The band of the antisymmetric C-H stretch of CH2 bonded to two C (mixed with the antisymmetric C-H stretch of CH2 bonded to C and Si; antisymmetric C-H stretch of CH3 bonded to C; one mode per cell) at the reacting site after the step O-H* + O-Si(nPr)Cl2* → (O)2Si(nPr)Cl* + HCl (earlier: Si(nPr)Cl3 binds at O-H and loses Cl as HCl) on amorphous SiO2 surface model (OH coverage = 4.1 nm⁻²) (cell covering 1.5 square nanometres) was studied in rev-vdW-DF2 (remark: not checked against measurements; one small patch, and a learned potential made the glass; the product may have lower forms), where its per-cell infrared absorption intensity for light polarized normal to the surface equals 0.0 km/mol.